Computed values

formula, system, method, nearest-neighbor Ni-Ru distance (shortest) [Å], net Bader charge of the Ni solute atom [e], "Δδn (normal expansion, relative to clean GB) [Å]"
Ni impurity at the hcp Ru (11-21)[1-100] symmetric tilt GB, "dopant on Ru site, 4.77 dopant atoms/nm²", r2SCAN, 2.47, 0.03, -0.09